DFT results

1. MgCd₃, (0001) thin film, around 10 Å in thickness: DFT-PBEsol DOS near E_F (about ±0.2 eV) 0.371 states/eV per atom
2. MnCoGe [P6₃/mmc], (112̄0) face, 8.0 Å thick film: DFT-PBEsol DOS near E_F (about ±0.2 eV) 0.885 states/eV per atom, spin polarization around the Fermi energy -11.84 %, largest local spin magnetic moment μ_spin 2.783 Bohr magnetons
3. HfTaC₂ [R3̄m]: DFT-PBE DOS near E_F (about ±0.2 eV) 0.273 states/eV per atom, ⟨v_F⟩ 7.595 10⁵ m/s
4. CoFe [Pm3̄m], (110) face, 9.9 Å thick film: DFT-PBE DOS near E_F (about ±0.2 eV) 0.620 states/eV per atom, spin polarization around the Fermi energy -53.05 %, largest local spin magnetic moment μ_spin 2.853 Bohr magnetons
5. CoCuAl, (100) thin film, ~7 Å thick, outermost Al replaced by In: vdW-DF DOS near E_F (about ±0.2 eV) 0.894 states/eV per atom, spin polarization around the Fermi energy -34.83 %, largest local spin magnetic moment μ_spin 1.337 Bohr magnetons
6. TaWO₄ [Cmmm], (010) face, 14.2 Å thick film: DFT (LDA) DOS near E_F (about ±0.2 eV) 0.441 states/eV per atom
7. Mo₅As₄ [I4/m], (110) face, 20.3 Å thick film: DFT-r2SCAN DOS near E_F (about ±0.2 eV) 0.465 states/eV per atom
8. PtAu [P6̄m2]: DFT-r2SCAN DOS near E_F (about ±0.2 eV) 0.467 states/eV per atom, ⟨v_F⟩ 7.930 10⁵ m/s
9. InBi [P4/nmm], (100) face, 19.9 Å thick film: DFT-PBE (remark: doubtful) DOS near E_F (about ±0.2 eV) 0.430 states/eV per atom
10. TaMoN [P4/nmm]: WC DOS near E_F (about ±0.2 eV) 0.250 states/eV per atom
11. Ti, (0001) film, about 9 Å thick: DFT-PBEsol DOS near E_F (about ±0.2 eV) 1.674 states/eV per atom
12. IrPt [C2/m], (100) face, 4.5 Å thick film: rev-vdW-DF2 DOS near E_F (about ±0.2 eV) 1.676 states/eV per atom